Simulation summary

| Formula | Case | Method | Remark | Result |
|---|---|---|---|---|
| initially clean Si(100)-p(2×2) buckled-dimer surface with Cl at a coverage of 10.2 × 10¹⁴ cm⁻² | one impact of a neutral 15 eV Ar atom, incident along the normal, aimed at a point 0.1 Å from the highest atom, which is Cl, on a line that passes 0.10 Å from Cl 1.0 Å above the top and 1.68 Å from Si at the top, slab at 0 K, depths below the host's highest atom, negative above it | r2SCAN molecular dynamics | one trajectory, not a mean | gain in potential energy (at 1.3 fs) -0.01 eV; gain in potential energy (at 8.9 fs) 0.10 eV; gain in potential energy (at 16.7 fs) 1.22 eV; gain in potential energy (at 25.3 fs) 6.39 eV; gain in potential energy (at 27.5 fs) 7.40 eV; gain in potential energy (at 66.9 fs) 6.91 eV |
| P63mc ZnO containing 1.2×10²¹ cm⁻³ of Ge_Zn substitutional defects (2.78% of Zn sites) | periodic array of neutral dopants, at the undoped r2SCAN lattice, site symmetry 3m, no spin-orbit coupling | r2SCAN meta-GGA | the same calculation in HSE06 missed its lab check; another form is close in energy, and other methods may prefer it | calculated change in the band gap on doping (between the host-like band edges) -0.189 eV |
| capture of a free electron by vapor-phase AsCl2(NiPr2) with dissociation to AsCl2⁻ + NiPr2 | - | PBE0-D3(BJ)//ωB97X-D3(BJ) | not checked against measurements; a ground state's spin is unsure | thermochemical threshold energy at 0 K 0.78 eV |
| O interstitial near the amorphous Al2O3/amorphous In3GaZn2O8 interface | 2.3 Å into the amorphous Al2O3 from interface 1, bonded to 2 O at charge +2, bonded to 1 Al + 1 In + 1 Zn at charge -2, Fermi level at the VBM of amorphous In3GaZn2O8, against O2 molecules | HSE06 hybrid DFT | one site in one model; the defect moves or rebonds away from this site; not checked against measurements | formation energy (charge 0) 1.49 eV |
| amorphous mixed oxide of indium, gallium and zinc in the atomic proportions 1:4:1 | Ga atom (bonded to 4 O; 3.75 Å from the defect) at an O vacancy holding two H (charge +2; as one H on metal and a hydroxyl; the missing O was bonded to 1 In, 1 Ga and 1 Zn; nearest metals Ga at 2.0 Å, In at 2.2 Å, Zn at 2.2 Å, Ga at 3.2 Å and Ga at 3.8 Å) | r2SCAN meta-GGA | not checked against measurements; a learned potential made the glass; without the cell's charged background, about 0.2 eV higher per unit of positive charge; with the core hole its sign may differ | initial-state Ga 1s binding-energy shift (relative to its element's mean in the defect-free film) -0.11 eV; initial-state Ga 1s binding-energy shift (relative to the same atom without the defect) -0.16 eV |
| bare GaN(10-10) surface | adsorbed product of the step NH3 → NH2* + H* (NH3 dissociates at a bond to H), coverage 1.01 per nm² | r2SCAN on r2SCAN+rVV10 geometries | the product may have lower forms | shift of the vacuum level by the adsorbate (relative to the adsorbate-free surface) -0.74 eV |
| fifth intermediate in the aqueous cleavage of the Si-N bond of Si(NHSiH3)(NH2)2-NHSiH3 (a cluster model of silicon nitride) by H2F3⁻ | 3 further explicit waters, etchant at 1 mol/L, associative path; at this point: adduct | ωB97M-V/SMD//B3LYP-D4 | - | Si-N Wiberg bond order (bond to the leaving group) 0.42; intrinsic atomic orbital charge on the central Si 1.78 e; intrinsic atomic orbital charge on the leaving N -0.94 e |
| GeS2 with an amorphous structure | reaction S-S + NH3 → S-NH2 + H-S of one molecule with one S-S bond, at one 2.05 Å bond picked for a low transition state and for a low product, with the attacked S bonded to 1 S and 1 Ge, and the leaving S to 1 S and 1 Ge at an angle of 104° to the bond | PBE0-D3(BJ) on r2SCAN+rVV10 geometries | barely checked against measurements; a learned potential made the glass; other bonds change too; probably about 0.2 eV too low, to judge by coupled cluster on molecules; includes the molecule's move from another atom, where it may react more easily | activation barrier (from the molecule's lowest state beside the bond) 2.09 eV |
| amorphous mixed oxide of indium, gallium and zinc in the atomic proportions 1:3:2 | O atom (bonded to 1 In and 2 Ga; 2.83 Å from the defect) at interstitial H (charge -1; as H on metal; nearest metals Ga at 1.6 Å, Zn at 1.8 Å, Ga at 3.1 Å, In at 3.2 Å and Ga at 3.3 Å) | r2SCAN meta-GGA | not checked against measurements; a learned potential made the glass; usually not the lowest form at this charge; without the cell's charged background, about 0.2 eV higher per unit of positive charge; with the core hole its sign may differ | initial-state O 1s binding-energy shift (relative to its element's mean in the defect-free film) -0.28 eV; initial-state O 1s binding-energy shift (relative to the same atom without the defect) -0.12 eV |
| cubic BN | substitutional Re on the B site (Re_B) | DD-RSH-CAM | this charge state isn't settled | distance from the Re atom to its nearest neighbour, N (charge +2) 1.82 Å; displacement of the Re atom from the lattice site (charge +2) 0.03 Å; distance from the Re atom to its nearest neighbour, N (charge +1) 1.84 Å; displacement of the Re atom from the lattice site (charge +1) 0.02 Å; distance from the Re atom to its nearest neighbour, N (charge 0) 1.87 Å; displacement of the Re atom from the lattice site (charge 0) 0.01 Å |
| bare (111)-oriented rhodium surface | ordered monolayer of the phosphonic acid C6H7O3P (R-PO(OH)2 → RPO3* + H2, R = phenyl), 4.02 molecules per nm², 2 per cell | rev-vdW-DF2 | this kind of calculation missed its lab check; such tilts were far too large | mean tilt of the tails from the surface normal 1 degrees |
| an O vacancy with added 2 H near the interface of amorphous HfO2 on amorphous SiO2 | 2.0 Å into the amorphous HfO2 from interface 1 | r2SCAN meta-GGA | one site in one model; the defect moves or rebonds away from this site; a lower structure may be missing; not checked against measurements | passivation reaction energy (negative if exothermic) exchanging atoms with H2 molecules (Fermi level at mid-gap of amorphous HfO2) -0.09 eV |